Simulation summary

Mo2Nb (100) [Fmmm, orthorhombic], 4.8 Å film by PBEsol => mean distance to the nearest neighbour 2.518 Å, distance between the film's outermost nuclei 3.011 Å, shortest distance between two atoms 2.467 Å
Al3CuNiIr (110) [P4mm, tetragonal], 8.4 Å film by PBE => mean distance to the nearest neighbour 2.508 Å, distance between the film's outermost nuclei 6.662 Å, shortest distance between two atoms 2.413 Å
Zr2CN (11-20) [R-3m, rhombohedral], 9.9 Å film by PBE => mean distance to the nearest neighbour 2.226 Å, distance between the film's outermost nuclei 8.155 Å, shortest distance between two atoms 2.176 Å
NbSe2 (niobium diselenide) [P6_3/mmc, hexagonal], two-dimensional crystal, 4 layers by PBE+D3(BJ) => mean distance to the nearest neighbour 2.591 Å, height between the outermost atoms 21.74 Å, mean spacing of the layers 6.118 Å